Calculated properties

According to PBEsol+D3(BJ), an isolated sheet of Ga2TeSe (space group #156) (1 layer thick) (remark: doubtful) has a VBM depth below vacuum of 5.30 eV.
According to DFT (LDA), a (001) slab of SnGe5 (space group #12) (d_slab = 10.7 Å, hydrogen termination) has a VBM depth below vacuum of 4.69 eV.
At the DFT-PBEsol level, a (010) slab of Cd2HgSTe2 (space group #44) (8.9 Å thick layer) shows a VBM depth below vacuum of 5.26 eV.
At the DFT-PBE level, a sheet of WMoS4 (space group Cm) (1 layer) shows a VBM depth below vacuum of 5.83 eV.
At the DFT-PBE level, a (110) slab of HfSiO4 (space group #216) (11.7 Å thick layer) shows a VBM depth below vacuum of 5.44 eV.
According to PBE+D3, an isolated sheet of InGaS2 (remark: doubtful) has a VBM depth below vacuum of 6.21 eV.
According to DFT (r2SCAN), a (110) slab of AlN (space group #216) (9.3 Å thick layer) has a VBM depth below vacuum of 5.83 eV. When AlN (P63mc) is measured, the ionisation energy is 9.5 eV (air-exposed epitaxial film, unchanged after sputter and anneal, synchrotron ARUPS).
At the PBEsol+D3(BJ) level, an isolated sheet of Sb2SeTe2 (space group #160) (2 ML) (remark: doubtful) shows a VBM depth below vacuum of 4.55 eV.
At the PBE0@PBE level, a (10-10) slab of wurtzite SiGe (space group #186) (d_slab = 10.3 Å, hydrogen termination) shows a VBM depth below vacuum of 5.10 eV.
According to LAK, the (11-20) surface of KBiS2 (space group R-3m) (8.2 Å film) has a VBM depth below vacuum of 4.59 eV.
According to HSE06@PBE, the (110) surface of Cs2SnBr2I4 (space group Imm2) (20.6 Å film) has a VBM depth below vacuum of 6.42 eV.
At the hybrid DFT (HSE06) level, a (10-10) slab of In5GaN6 (space group #157) (5.2 Å thick layer) shows a VBM depth below vacuum of 5.51 eV.
At the optB88-vdW level, the (100) surface of SnGeO4 (space group P-421m) (6.9 Å film) shows a VBM depth below vacuum of 8.19 eV.
According to DFT (r2SCAN), a (001) thin film of CsI (approximately 8 Å thick, with K on the outermost Cs sites) has a VBM depth below vacuum of 5.93 eV.
At the rev-vdW-DF2 level, an isolated sheet of SnGeSe2 (space group #26) (3 ML) (remark: doubtful) shows a VBM depth below vacuum of 4.93 eV.
At the SCAN level, an isolated sheet of CdI2-type PtSe2 (1 layer thick) shows a VBM depth below vacuum of 5.90 eV.
According to DFT-PBE, a (11-20) slab of ferroelectric LiNbO3 (10.4 Å thick layer) has a VBM depth below vacuum of 6.65 eV.
At the DFT-PBE level, a (001) slab of SrI2 (space group #62) (17.0 Å thick layer) shows a VBM depth below vacuum of 5.92 eV.
At the DFT (LDA) level, an isolated sheet of GeBi2Te4 (space group #160) (1 layer thick) (remark: doubtful) shows a VBM depth below vacuum of 5.45 eV.
According to DFT-PBE, the (110) surface of Si3C2Ge (space group C2221) (4.6 Å film) has a VBM depth below vacuum of 4.21 eV.
According to DFT-PBE, the (110) surface of chalcopyrite MgSiN2 (space group I-42d) (4.9 Å film) has a VBM depth below vacuum of 5.00 eV.
At the DFT-PBEsol level, a (10-10) slab of CdZrN2 (space group #166) (3.8 Å thick layer) shows a VBM depth below vacuum of 4.53 eV.
At the PBE+D3(BJ) level, the (11-20) surface of Cd2PCl (space group P3m1) (6.5 Å film) shows a VBM depth below vacuum of 5.38 eV.
According to DFT-PBE, a (0001) slab of α-quartz SiO2 (space group #152) (12.7 Å thick layer) has a VBM depth below vacuum of 8.37 eV. In experiments on SiO2 (amorphous), the ionisation energy is 9.4 eV.
At the HSEsol level, a (110) slab of fluorite-type BaCl2 (10.3 Å thick layer) shows a VBM depth below vacuum of 7.22 eV.
According to DFT-PBE, a (11-20) slab of K2ClBr (space group #166) (9.0 Å thick layer) has a VBM depth below vacuum of 5.65 eV.
At the DFT-PBE level, a (110) thin film of LiAlF4 (approximately 9 Å thick, with Br on the outermost F sites) shows a VBM depth below vacuum of 7.34 eV.
At the DFT-PBEsol level, a (11-20) slab of wurtzite ZnS (7.7 Å thick layer) shows a VBM depth below vacuum of 6.30 eV. In experiments on ZnS (phase not stated), the ionisation energy is 7.5 eV (photothreshold).
At the PBE+D3(BJ) level, a (110) slab of zinc-blende InSb (9.4 Å thick layer) shows a VBM depth below vacuum of 4.57 eV. Experiment gives it an ionisation energy of 4.77 eV (single crystal, (110) face, photoelectric threshold).
According to DFT (LDA), the (001) surface of θ-Al2O3 (space group C2/m) (16.5 Å film) has a VBM depth below vacuum of 6.87 eV.
At the HSE06@PBE level, a (110) slab of 3C-SiC (space group #216) (d_slab = 10.9 Å, hydrogen termination) shows a VBM depth below vacuum of 5.67 eV.
According to DFT-PBE, the (11-20) surface of Sn2SSe (space group R-3m) (8.3 Å film) has a VBM depth below vacuum of 4.50 eV.